Calculated properties

crystal & case & theory & remark & energy of adsorption, negative when adsorption is favorable [eV] \\
\hline
O$_{3}$-adsorbed α-quartz SiO$_{2}$ (0001) surface, 9.7 geminal silanol groups/nm² & coverage 0.70 per nm², intact & r²SCAN+rVV10 & this method missed its lab check & -0.27 \\